Calculated properties

GaAl2AsSb2 [I-4m2], (100) surface, 10.6 Å film | PBEsol+D3(BJ) | electron affinity χ: 4.32 eV
InAl2NAs2, (11-20) thin film, roughly 8 angstroms thick, using the ordered phase's crystallographic axes, outermost arsenic atoms replaced by phosphorus | TASK | electron affinity χ: 3.82 eV